We ran PBEsol on a (110) film of Zr8Sn (about 14 Å thick ({100} on the underlying cubic axes), with Hf for the outermost Zr) and found that its DOS within ~0.2 eV of E_F is 1.611 states/eV per atom.